Formula; Symmetry; Functional; Result
NaPtGa2; R-3m; r2SCAN+rVV10; heat of formation -0.48 eV per atom
MgZn4O5 (150); Pna21, orthorhombic; r²SCAN; surface energy γ 1.19 J/m^2
Ta5Au6C4; P-3m1, trigonal; r²SCAN; net spin moment 0.00 μ_B/atom
HfAl4C4; P-6m2, hexagonal; r²SCAN; "mass density 5.26 g/cm^3; formation energy ΔE_cp relative to the most competing phases 96 meV/atom; atomisation energy per atom 6.01 eV per atom; DOS at E_F 0.20 per eV per atom"
La3GeTe2; I4/mmm, tetragonal; r²SCAN; "mass density 6.17 g/cm^3; formation energy ΔE_cp relative to the most competing phases 49 meV/atom; atomisation energy per atom 4.98 eV per atom; DOS at E_F 0.46 per eV per atom"
manganese diboride (100); Pnma, orthorhombic; r²SCAN; surface energy γ 2.53 J/m^2
CaY4AgAlBi; P21/m, monoclinic; r²SCAN; net spin moment 0.00 μ_B/atom
Fe3Al3Si2 (01-1); P-1, triclinic; r²SCAN; surface energy γ 1.92 J/m^2